Simulation summary

| Formula | Symmetry | Case | Method | Remark | Binding energy to the dislocation in charge state +1 (positive = attractive) [eV] | Binding energy to the dislocation in charge state 0 (positive = attractive) [eV] |
|---|---|---|---|---|---|---|
| BAs | F-43m | Fe on B's site at the B core of the 90° Shockley partial, Burgers vector 1/6⟨112⟩, line along ⟨110⟩, glide plane (111), core structure: glide set, with the double-period reconstruction, one defect per 13.5 Å of line | r2SCAN | this method missed its lab check in Si | 1.59 | 1.59 |